Within r2SCAN+U, WBO₃ (P6₃22) is found to have a free path beyond which half of the heat is carried at 300 K by the Boltzmann equation in r2SCAN+U of 99.7 nm and a share of the heat-carrying phonons' scattering that is by four-phonon collisions at 300 K by the Boltzmann equation in r2SCAN+U of 3.6 %.

Within r2SCAN, RuVO₄ (P2/c) is found to have a calculated least direct gap of 0.58 eV.

Nb₅NiAl₂ (I4/mcm) was studied in PBEsol, where its shear modulus equals 70 GPa and its Young's modulus equals 185 GPa.

GeSiTe (Cmcm) was studied in Meep, on r2SCAN+D4, where its wire-grid extinction ratio at 365 nm equals 31.6 dB and its wire-grid transmittance at 365 nm equals 60 %.